Simulation summary

DFT-r2SCAN gives Zn7CuBa2 (P-4m2, #115) an average net Bader charge per Ba atom of 1.23 e, an average net Bader charge per Cu atom of -0.38 e and an average net Bader charge per Zn atom of -0.30 e. r2SCAN+rVV10 gives In2Ba3Sb4 (C2/m, #12) an absorption cross section per particle volume (C_abs/V) for a small sphere immersed in water, 400 to 700 nm of 11 μm²/μm³ and an absorption cross section per particle volume (C_abs/V) for a small sphere immersed in water, 700 to 1350 nm of 1.9 μm²/μm³. DFT-r2SCAN gives NaVOF4·H2O (Pna21, #33) a F 2p orbital occupancy per atom of 5.6 and a DOS-weighted average of E − E_VBM over occupied F 2p states of -2.10 eV. r2SCAN with spin–orbit coupling predicts that FrFe2F6 (I41/amd) has a m_orb(Fe) for M ∥ c of 0.052 μ_B and a m_orb(Fe) for M ∥ b of 0.025 μ_B.